First-principles data

- conversion of surface-bound H<sub>2</sub> to 2 H adatoms on the Rh(211) facet with an EtCp surface density of 2.2 per nm², surface cell area 1.78 nm²: rev-vdW-DF2 (remark: this method missed its lab check on clean surfaces' barriers; the layer rearranges into a higher form than its reference, and a lower one may exist; the search may have missed a lower arrangement of the layer) reverse activation energy relative to the separately adsorbed products 0.94 eV, transition-state energy referenced to the vapor-phase reactant -0.05 eV
- surface reaction CH<sub>3</sub>CH<sub>2</sub>I_ads → CH<sub>2</sub>CH<sub>2</sub>I_ads + H_ads on Ru(0001) with 2.9 × 10¹⁴ cm⁻² of preadsorbed CH<sub>2</sub>CHCH<sub>2</sub>, surface cell area 1.02 nm²: r2SCAN+rVV10//rev-vdW-DF2 (remark: the same calculation in rev-vdW-DF2 missed its lab check on clean surfaces' barriers; an adsorbed state may be short-lived) reverse activation energy relative to the separately adsorbed products 0.75 eV
- surface reaction N<sub>2</sub>O_ads → N<sub>2</sub>_ads + O_ads on Mo(110) with 1.7 × 10¹⁴ cm⁻² of preadsorbed C<sub>6</sub>H<sub>6</sub>, surface cell area 1.75 nm²: r2SCAN+rVV10//rev-vdW-DF2 (remark: the same calculation in rev-vdW-DF2 missed its lab check on clean surfaces' barriers) reverse activation energy relative to the separately adsorbed products 3.51 eV, transition-state energy referenced to the vapor-phase reactant -3.20 eV